We ran HSE06 on Sb2AsTe (R-3m, #166) and found that its volume is 27 Å³ per atom.

When NpIn3 (Pm-3m, #221) is calculated with r2SCAN, the volume is 25 Å³ per atom.

We ran PBEsol on Sc6TaO12 (R-3, #148) and found that its volume is 11 Å³ per atom.

When TiMoN2 (R-3m, #166) is calculated with HSE06, the density of states within about 0.2 eV of the Fermi level is 0.344 states/eV per atom and the mean Fermi velocity is 7.059 10⁵ m/s.

We ran MACE-MPA-0 (machine-learned potential) on Ga2Al4Sb3As3 (Cm, #8) and found that its energy of formation is -0.3 eV per atom.

When BaHg4Sb2 (C2/m) is calculated with MACE-MPA-0 (machine-learned potential), the volume is 31 Å³ per atom.

We ran PBEsol on Y4SiO8 (C2/m, #12) and found that its calculated smallest direct gap is 3.588 eV.

When SbNO (I212121, #24) (-4.5% uniaxial strain along [001]) is calculated with r²SCANh, the calculated smallest direct gap is 2.729 eV.